Computed values

transition-state theory on r2SCAN+rVV10 predicts that the reaction O-Zr(C5H5)(NMe2)2* + H2O2 → O-Zr(C5H5)(NMe2)(OOH)* + HNMe2 (co-reactant's ligand exchange; following O-H* + ZrCp(NMe2)3 → O-Zr(C5H5)(NMe2)2* + HNMe2; the grafted Zr is bonded to one O of the surface) on α-cristobalite SiO₂(101) at a hydroxyl coverage of 4.9 nm⁻² (one OH per silanol Si) (1.63 nm² supercell) (remark: this method missed its lab check on barriers; a barrierless path may exist; a lower path may exist) has a log10 of the barrier-crossing rate in s⁻¹ per vacant site from the gas phase at 400 °C and 1 Torr of 4.7. transition-state theory on HSE06-D3(BJ)//r2SCAN+rVV10 predicts that the etch step (*N)2(*NH)Ge(NH2) + HCl(g) → (*N)2(*NH)GeCl + NH3(g) (HCl replacing NH2; Ge in place of the reacting Si atom) on β-Si3N4(0001) with 6.0 NH2 and 6.0 NH per nm² (1.50 nm² cell) (remark: r2SCAN+rVV10 missed its lab check on barriers; a higher saddle may lie on the way; the saddle covers only a later part of the step) has a log₁₀ of the barrier-crossing rate (s⁻¹ per free site) from the gas phase at 250 °C and 1 Torr of -1.7 and a log₁₀ of the barrier-crossing rate (s⁻¹ per free site) from the gas phase at 600 °C and 1 Torr of 0.1. transition-state theory on RPBE//r2SCAN+rVV10 predicts that the etch step (*Ge)SiH3 + HF(g) → *GeH + SiH3F(g) (HF breaking the last Si-Ge back bond) on H/Ge(111) at a coverage of one H on every top-layer Ge atom (1.25 nm² surface cell) (remark: r2SCAN+rVV10 missed its lab check on barriers) has a log₁₀ of the barrier-crossing rate (s⁻¹ per free site) from the gas phase at 25 °C and 1 Torr of -22.4, a log₁₀ of the barrier-crossing rate (s⁻¹ per free site) from the gas phase at 250 °C and 1 Torr of -11.7 and a log₁₀ of the barrier-crossing rate (s⁻¹ per free site) from the gas phase at 600 °C and 1 Torr of -6.0. transition-state theory on HSE06-D3(BJ)//r2SCAN+rVV10 with a CCSD(T) cluster correction predicts that the etch step (*Si)2(*SiCl)SiCl + H(g) → (*Si)(*SiCl)SiHCl + *Si• (H• breaking the Si-Si back bond) on dimer-reconstructed Si(100)-(2×1) surface with each dimer atom capped by one Cl (1.18 nm² surface cell) (remark: this method missed its lab check on barriers; semilocal DFT tends to lower or remove radicals' barriers; the saddle may be that of another motion) has a log10 r (r in s⁻¹ per free site) from the gas phase at 1 Torr, 25 °C of 4.8, a log10 r (r in s⁻¹ per free site) from the gas phase at 1 Torr, 250 °C of 5.0 and a log10 r (r in s⁻¹ per free site) from the gas phase at 1 Torr, 600 °C of 5.2. transition-state theory on HSE06-D3(BJ)//r2SCAN+rVV10 predicts that the etch step (*Ge)(*Si)SiCl2 + HCl(g) → (*Ge)SiCl3 + *SiH (HCl breaking the Si-Si back bond; once the site has reacted with 1 HCl) on chlorine-passivated Si₀.₅Ge₀.₅(100)-2×1 surface with a single Cl bonded to every dimer atom (1.22 nm² surface cell) (remark: r2SCAN+rVV10 missed its lab check on barriers; includes the strain of a crowded layer; one random arrangement of the alloy; other bonds change too) has a log₁₀ of the barrier-crossing rate (s⁻¹ per free site) from the gas phase at 25 °C and 1 Torr of -24.6, a log₁₀ of the barrier-crossing rate (s⁻¹ per free site) from the gas phase at 250 °C and 1 Torr of -13.0, a log₁₀ of the barrier-crossing rate (s⁻¹ per free site) from the gas phase at 600 °C and 1 Torr of -6.6, a log10 of the rate constant in s⁻¹ for reaction from the adsorbed state at 25 °C of -18.8 and a log10 of the rate constant in s⁻¹ for reaction from the adsorbed state at 250 °C of -6.2. transition-state theory on rev-vdW-DF2//r2SCAN+rVV10 predicts that the ligand transfer F* + Ga(CH3)3 → CH3* + GaF(CH3)2, which hands CH3 to a top Al atom (originally bonded to 2 O and 2 F) on amorphous-phase Al₂O₃, θ(F) = 7.2 nm⁻² (1.11 nm² surface cell) (remark: r2SCAN+rVV10 missed its lab check on barriers; a higher saddle may lie on the way; one patch of a glass that a learned potential made; the products lie above the transition state; the saddle may be that of another motion; the surface is metastable, as it has a lower form; this method's largest rise lies between other states) has a log10 r (r in s⁻¹ per free site) from the gas phase at 1 Torr, 150 °C of 3.6, a log10 r (r in s⁻¹ per free site) from the gas phase at 1 Torr, 250 °C of 2.8, a log10 r (r in s⁻¹ per free site) from the gas phase at 1 Torr, 350 °C of 2.3, a log10 of the rate constant (s⁻¹) from the adsorbed state at 150 °C of 11.4, a log10 of the rate constant (s⁻¹) from the adsorbed state at 250 °C of 11.6 and a log10 of the rate constant (s⁻¹) from the adsorbed state at 350 °C of 11.8.